With DFT-HSE06, we obtain for a defect pair of a N vacancy and Be on the Ga site (V_N–Be_Ga) in gallium(III) nitride (GaN) (charge +1, spin 1/2, about C3v symmetry, nucleus: Ga with 3 N at 1.90 to 1.91 Å, with the most spin, mean of 3 alike) (remark: this charge is never the stable one; the isotropic part lacks core polarization) a ⁶⁹Ga isotropic hyperfine coupling of 158 MHz and a b(⁶⁹Ga) (axial hf term, A∥ = a + 2b) of 35.1 MHz.